Ge atom inserted into amorphous Ta36Si14N50, initially placed in the largest voids and relaxed, averaged over sites; r2SCAN (remark: a learned potential made the glass); q_Bader(Ge) at the energy minimum 0.24 e; Bader atomic volume of Ge in the relaxed resting position 16.4 Å^3; magnetic moment of Ge at its equilibrium site 0.0 μ_B; shortest interatomic distance from Ge after relaxation 1.96 Å
tetragonal (P42/nmc) HfO2 co-doped with Y on 12.5% and Ge on 6.25% of the cation sites, with compensating vacancies on 3.12% of the O sites, fully relaxed, single Hf26Y4Ge2O62 SQS; r²SCAN+rVV10 (remark: the tetragonal cell is distorted, and is tetragonal only on average); effective number of nearest neighbors of Y 7.2; mean bond length at Y sites 2.298 Å; effective number of nearest neighbors of Hf 6.7; mean bond length at Hf sites 2.137 Å; effective number of nearest neighbors of Ge 4.0; mean bond length at Ge sites 1.775 Å
amorphous indium-gallium oxide (3:1 In:Ga), In atom (bonded to 5 O at 2.08 to 2.22 Å), sample 1, generated by quenching, no defect introduced; r2SCAN (remark: such values missed their lab check, which had only other elements; a learned potential made the glass); nuclear quadrupole interaction constant C_Q(¹¹⁵In) -256 MHz; electric field gradient asymmetry parameter 0.81
[Cr(C2H4O7P2)(H2O)4]- in aqueous media, octahedral, quartet, ligand bound by 2 phosphoryl O, protonated at alcohol O; ligand, in any protonation state: 1-hydroxyethane-1,1-diphosphonate; ωB97M-V/SMD//B3LYP-D4 with 12 explicit outer waters; total intrinsic atomic orbital (IAO) charge on the outer waters -0.06 e
underdense amorphous InGaZnO4 of density 5.24 g/cm³, Zn atom (bonded to 4 O; 2.48 Å from the defect) at interstitial H (charge +1; as a hydroxyl; nearest metals Zn at 2.5 Å, Zn at 2.5 Å, In at 2.8 Å, In at 2.8 Å and Ga at 2.9 Å); r2SCAN (remark: such values missed their lab check; a learned potential made the glass; includes a lasting rearrangement of the glass); nuclear quadrupole coupling constant C_Q of ⁶⁷Zn -23.4 MHz; electric field gradient asymmetry parameter 0.37
polar orthorhombic (Pca21) ZrO2 with Al on 18.8% of the cation sites and compensating vacancies on 4.69% of the O sites, stress-free, one quasi-random Zr26Al6O61 cell; r²SCAN+rVV10 (remark: the polar phase is strongly distorted); density ρ 5.526 g/cm3; effective infrared-active mode frequency 289 cm⁻¹
monoclinic (P21/c) ZrO2 where Sc occupies 6.25% of the cation sites and F occupies 3.12% of the anion sites, fully relaxed, single Zr30Sc2O62F2 SQS; HSE06 on r²SCAN+rVV10 geometries (remark: not checked against measurements); total energy difference with respect to the polar Pca2_1 polymorph -61.7 meV per formula unit
clean monoclinic ZrO2(-111), ordered monolayer of the phosphonic acid C2H7O3P (R-PO(OH)2 → RPO3H* + H*, R = ethyl, H* on a surface anion), 2.25 molecules per square nanometre, with 1 in the computational cell; rev-vdW-DF2 (remark: protons moved, so the layer isn't quite the equation's product); average number of bonds to the surface 3 per molecule; mean bonding distance between oxygen in the molecule and zirconium in the surface 2.18 Å
bare tungsten(110), H2O adsorbed on a full inhibitor layer of hexanethiol (bound by HexSH → C6H13S* + ½ H2; 6.1 per nm²), cell footprint 1.48 nm²; r²SCAN+rVV10 (remark: this method missed its lab check on layers' densities and losses; includes a rearrangement of the surface; the reference surface relaxed to a lower form); E_ads of the molecule (negative = bound) -0.16 eV
bare WC(0001), ending in W, reaction [C6H5N]H* + Ru(EtCp)2 → [C6H5N]Ru(EtCp)* + EtCpH (Ru(EtCp)2 = bis(ethylcyclopentadienyl)ruthenium) at a full inhibitor layer of aniline (bound by aniline → C6H6N* + ½ H2; 3.4 per nm²), cell footprint 0.88 nm²; r²SCAN+rVV10 (remark: not checked against measurements; crowded by its periodic images); activation energy from the adsorbed state 2.35 eV
HfO2 with an amorphous structure, reaction Hf-O + NH3 → Hf-NH2 + H-O of one molecule with one Hf-O bond, at one 1.92 Å bond picked for a low transition state and for a low product, with the attacked Hf bonded to 7 O, and the leaving O to 2 Hf at an angle of 113° to the bond, at the transition state; r²SCAN+rVV10 (remark: a learned potential made the glass; other bonds change too; the attacked bond doesn't fully break); imaginary frequency (rest of the glass fixed) 220 cm⁻¹; distance between the attacked Hf and the leaving O 2.04 Å; distance of the molecule's nitrogen atom from the attacked hafnium atom 2.70 Å; r(N_mol···H_transferred) 1.47 Å; distance between the leaving-group oxygen and the transferring hydrogen 1.04 Å
WC-type NbN, r2SCAN-optimized geometry; r²SCAN + SOC + Boltzmann transport with a constant mean free path (remark: the same calculation in r2SCAN missed its lab check); ordinary RH (B ∥ a, B → 0, 295 K) 56.6 ×10⁻¹⁰ m³/C; RH (ordinary, B → 0, B ∥ c, T = 295 K, negative if electron-like) 38.0 ×10⁻¹⁰ m³/C; ordinary Hall coefficient R0 in the weak-field limit at 295 K, averaged over directions (negative for electron-like carriers) 50.4 ×10⁻¹⁰ m³/C
the reaction 1/2 [RuF5]2(g) + 5/4 CH3OH(g) → Ru(s) + 5/4 CO(g) + 5 HF(g); RPBE//rev-vdW-DF2 (remark: this method missed its lab check, putting depositions too far uphill); electronic energy of reaction -1.75 eV; Gibbs free energy of reaction at 200 °C and 1 bar partial pressure of each gas -5.01 eV; Gibbs free energy of reaction at 300 °C and 1 bar partial pressure of each gas -5.63 eV; Gibbs free energy of reaction at 400 °C and 1 bar partial pressure of each gas -6.26 eV
Al(CH3)3Br adsorbate on Al3Ta(110), Al-terminated; rev-vdW-DF2; shortest interfacial Br–Al bond, adsorbate Br to surface Al 2.50 Å; d_Al–Br of the adsorbed species 2.64 Å; d_max(Al-C) within the adsorbate 2.03 Å
S-covered Cu(111) at a coverage of 18.2 S atoms/nm², starting from the clean surface, reaction S(g) → S(surface), simulation cell with a 0.66 nm² cross-section parallel to the surface; rev-vdW-DF2//r²SCAN+rVV10 (remark: r2SCAN+rVV10 missed its lab check; a rebuilt layer, which a real surface needn't reach); average reaction energy from zero to this coverage -3.83 eV
clean (111) surface of rhodium, O atom (bonded to H and C, and to Rh of the surface) of intact adsorbed EtOH, surface concentration Γ = 1.01 nm⁻²; PBEsol ΔSCF on r²SCAN+rVV10 geometries (remark: not checked against measurements); core-level O 1s binding-energy shift (relative to O bonded to H and C in gaseous EtOH, after adding the adsorbate-free surface's work function) -0.86 eV
2H-AlN, hydrogen at an interstitial site; DD-RSH-CAM (remark: this method missed its lab check); maximum stable charge state, q_max 1 e; lowest stable net charge -1 e
the reaction CNC(CH3)NC* → CNC(CH2)NC* + H* on Co/Si-terminated CoSi(100); RPBE//rev-vdW-DF2 (remark: not checked against measurements); ΔrE for separately adsorbed species 0.27 eV
amorphous multicomponent oxide with In, Ga and Zn cations in a mole ratio of 2:2:1, In atom (bonded to 6 O at 2.09 to 2.38 Å), sample 4, generated by quenching, no defect introduced; r2SCAN (remark: such values missed their lab check, which had only other elements; a learned potential made the glass); nuclear quadrupole interaction constant C_Q(¹¹⁵In) -191 MHz; electric field gradient asymmetry parameter 0.33
GaN in P63mc, TSD with Burgers vector 1c, Burgers vector [0001], line along [0001], core structure: double 6 ring, with bonds between like atoms, dipole array with cores 19 Å apart; HSE06 on r²SCAN geometries (remark: this method missed its lab check); topmost filled level measured from the top of the bulk valence band, at a bulk gap of 3.21 eV 1.24 eV; energy of the lowest empty state with respect to the top of the bulk valence band, at a bulk energy gap of 3.21 eV 3.06 eV
Cr3Si in Pm-3n, chemical (antisite) disorder, LRO parameter 0.75, ordered = 1, random = 0; PBEsol; density ρ 6.82 g/cm3; relative volume difference from the pristine crystal with the same number of sites (uncertain by 0.5 percentage points or more) 1.1 %
isolated neutral Nb–Mo atom pair, b = 0 trajectory on the lowest electronic state found, as a function of relative translational energy; scalar-relativistic Hartree-Fock (remark: not checked against measurements); closest-approach distance at 3000 eV 0.4733 Å
H-covered Si(001)-2×1, band of the Si-H stretch of SiH2 bonded to two Si (4 modes per cell) at the reacting site before the step H* + H* → H2(g) (with both atoms from the first of two neighbouring top atoms that aren't dimerised (SiH-H and SiH-H); each site atom also has an outer H), 2.4 nm² cell; rev-vdW-DF2 (remark: not checked against measurements); out-of-plane IR intensity per cell 24 km/mol
Hf(NMe2)4 adsorbed on bare RuO2(110), associative (non-dissociative) adsorption at 0.85 nm⁻²; r²SCAN+rVV10 (remark: partly dissociated, with a bond stretched by over 18%; the slab's magnetism is unchecked; the slab's magnetism is probably much exaggerated; at best metastable, as a reacted form is lower in r2SCAN+rVV10); net charge of the adsorbed species by Bader partitioning 1.17 e; work function change upon adsorption -1.74 eV; size of the Hirshfeld-partitioned spin moment on the adsorbed species 0.94 μ_B